Computed values

A gallium–carbon defect pair (Ga_Si–C_i) in 4H-SiC (4H polytype, charge 0, spin 1/2, on the quasi-cubic site of Si, about Cs symmetry, nucleus: Si with 5 C at 1.84 to 1.98 Å, 1.97 Å from the atom with the most spin) was studied in HSE06 (remark: the isotropic part lacks core polarization), where its smallest-magnitude principal value of the ²⁹Si hyperfine tensor equals 31.0 MHz, its ²⁹Si hyperfine parameter A_2 (principal values ordered by magnitude) equals 34.6 MHz and its ²⁹Si A-tensor eigenvalue of greatest magnitude equals 38.4 MHz.